We ran r2SCAN on a neutral Ga vacancy in In2Ga2PAs3 (space group Fmm2) (32-atom cell) and found that its mean outward shift of the defect site's first shell of neighbours is -0.172 Å and its largest shift of a host atom is 0.238 Å.